DFT results

* ζ-diniobium pentoxide: the study of doping limits (r2SCAN, against HSE06's band edges) p-type doping limit above the VBM 1.88 eV, n-type doping limit below the conduction band minimum -0.24 eV